Computed values

Q: What does DFT-HSE06 give for cubic Rh3W [#221]?
A: The bulk modulus is 327 GPa.

Q: What does DFT-HSE06 give for cubic Fe4TaZn [#216] (remark: doubtful)?
A: The bulk modulus is 126 GPa.

Task: estimate the PET-MAD-S 1.6 (machine-learned potential) result for SrMgPd2Cd [I-4m2].
Answer: bulk modulus 65 GPa

Task: estimate the MACE-MPA-0 (machine-learned potential) result for TiAlTa2O8 [P2].
Answer: bulk modulus 190 GPa

Task: estimate the DFT (LDA) result for As2Se3 [P-3m1].
Answer: bulk modulus 46 GPa
Measurements on As2Se3 (amorphous) find a bulk modulus of 14 GPa.

Task: estimate the PET-OMat-S (machine-learned potential) result for tetragonal AlMn5Si4 [#123] (remark: doubtful: it relaxed to a cell whose proportions differ from the given one's by over 8%).
Answer: bulk modulus 170 GPa

Task: estimate the MACE-MPA-0 (machine-learned potential) result for orthorhombic NbNi5Pd3 [#44].
Answer: bulk modulus 191 GPa

Task: estimate the PET-OMAD-S (machine-learned potential) result for trigonal Ag2Si3 [#164].
Answer: bulk modulus 87 GPa

Q: What does DFT-PBEsol give for tetragonal AlGa6Mg [#123]?
A: The bulk modulus is 59 GPa.

Task: estimate the MACE-MPA-0+D3(BJ) (machine-learned potential) result for triclinic C2H8Cl2N4S2Zn [#2].
Answer: bulk modulus 13 GPa

Q: What does DFT-r2SCAN give for tetragonal Ag2MgPd5 [#139]?
A: The bulk modulus is 141 GPa.

Q: What does DFT-r2SCAN give for Ti3Pd5 [P4/mmm]?
A: The bulk modulus is 177 GPa.

Q: What does DFT-PBEsol give for rhombohedral Ni2Te3 [#148]?
A: The bulk modulus is 82 GPa.

Q: What does DFT-PBEsol give for orthorhombic Co2Mo4NiRu [#25]?
A: The bulk modulus is 281 GPa.

Task: estimate the rVV10 result for V4TiSSe9 [P3m1].
Answer: bulk modulus 36 GPa

Task: estimate the PET-OMat-S (machine-learned potential) result for hexagonal AlMg2Rh [#194].
Answer: bulk modulus 83 GPa

Q: What does DFT-r2SCAN give for CsNa2AsSe4 [I-42m] (on the lattice of CsNa2SbSe4)?
A: The bulk modulus is 16 GPa.

Task: estimate the MACE-MPA-0 (machine-learned potential) result for rhombohedral Cd2Mg2Se5Zn [#160].
Answer: bulk modulus 62 GPa

Q: What does DFT-r2SCAN give for tetragonal AgO2Rb5Te [#123]?
A: The bulk modulus is 22 GPa.

Task: estimate the DFT-PBEsol result for monoclinic Al3CoCu2HfLiSc [#6].
Answer: bulk modulus 103 GPa

Q: What does DFT-PBEsol give for tetragonal Ag4Nb [#87]?
A: The bulk modulus is 142 GPa.

Task: estimate the PET-OMat-S (machine-learned potential) result for rhombohedral C3Ge3Si4 [#160].
Answer: bulk modulus 107 GPa

Q: What does DFT (LDA) give for RhSn2 [Fm-3m]?
A: The bulk modulus is 122 GPa.

Task: estimate the HISS result for tetragonal CrOsTa2 [#123].
Answer: bulk modulus 294 GPa